Calculated properties

crystal, space group, system, theory, result, experiment
hexagonal HfN, P63/mmc, (10-11) surface plane, DFT-r2SCAN, work function φ 3.15 eV, HfN (Fm-3m): work function 3.7 eV
monoclinic ZrRhTe4, C2/m, -, r²SCAN+rVV10, volume per atom 28.1 Å3/atom, -
tetragonal Co5Y2LuCa2C5, P42/mmc, -, DFT-r2SCAN, bulk modulus K 114 GPa, -
OII-HfO2, -, -, DFT-HSE06, theoretical minimum vertical gap between the valence and conduction bands 4.98 eV, HfO2 (phase not stated): smallest direct gap 5.9 eV
cubic AlAu, P213, -, DFT-r2SCAN, ΔHf -0.31 eV/atom, AlAu (phase not stated): formation enthalpy -77.4 kJ/mol (assumed ordered)
trigonal IrMnCaO6, P-31c, -, "r²SCAN, by a search for non-collinear orders", net magnetic moment (non-collinear calculation) 0.00 μB per formula unit, -
tetragonal Zr3MgN4, I4/mmm, -, DFT-r2SCAN, ΔHf -1.80 eV/atom, -
D8m Mo5Si3, -, (111) surface plane, DFT-r2SCAN, surface energy 2.60 J/m2, -